Calculated properties

DFT (LDA) gives 15R-zinc sulphide (remark: doubtful: it includes the strain energy of another functional's geometry) an E − E(P63mc, form 1) of -0.39 meV per atom.